{"compound": "trigonal LuCuSe2 (lutetium copper selenide)", "space_group": "P3m1", "method": "r2SCAN", "cell volume per atom [Å^3/atom]": 22.2}
{"compound": "RbCdHfF7", "space_group": "Cmcm", "method": "r2SCAN", "cell volume per atom [Å^3/atom]": 16.0}
{"compound": "rhombohedral BaSrTh2N4 (barium strontium thorium nitride)", "space_group": "R-3m", "method": "r²SCAN+rVV10", "cell volume per atom [Å^3/atom]": 18.9}
{"compound": "trigonal MoIn5Se2 (molybdenum indium selenide)", "space_group": "P-3m1", "method": "r²SCAN+rVV10", "cell volume per atom [Å^3/atom]": 23.9}
{"compound": "hexagonal Ba-Sn compound BaSn5", "space_group": "P6/mmm", "method": "PBEsol", "cell volume per atom [Å^3/atom]": 29.0}
{"compound": "PbAs2Te4", "space_group": "R-3m", "method": "r²SCAN+rVV10", "cell volume per atom [Å^3/atom]": 30.1}
{"compound": "rhombohedral RaPb2Bi2Sb2 (radium lead bismuth antimonide)", "space_group": "R-3m", "method": "r²SCAN+rVV10", "cell volume per atom [Å^3/atom]": 36.9}
{"compound": "rhombohedral CNZr2", "space_group": "R-3m", "method": "r²SCAN+rVV10", "cell volume per atom [Å^3/atom]": 12.5}
{"compound": "hexagonal YReC2 (yttrium rhenium carbide)", "space_group": "P63/mmc", "method": "r2SCAN", "cell volume per atom [Å^3/atom]": 12.1}
{"compound": "rhombohedral CNTh2", "space_group": "R-3m", "method": "PBE", "cell volume per atom [Å^3/atom]": 18.4}
{"compound": "orthorhombic Ti2NiB2 (titanium nickel boride)", "space_group": "Cmmm", "method": "r2SCAN", "cell volume per atom [Å^3/atom]": 10.5}
{"compound": "trigonal SSeTa", "space_group": "P3m1", "method": "vdW-DF3-opt2", "cell volume per atom [Å^3/atom]": 20.2}